Computed values

PBEsol on HSE06 geometries gives a nickel substitutional on germanium in rutile GeO$_{2}$ in P4$_{2}$/mnm (charge -2, spin 1, about D2h symmetry, nucleus: Ge with 6 O at 1.81 to 1.93 Å, 2.84 Å from the atom with the most spin, mean of 2 alike) a germanium-73 quadrupole coupling constant (QCC) of -27.2 MHz and a net spin within the atom's Voronoi cell of 0.000 electrons.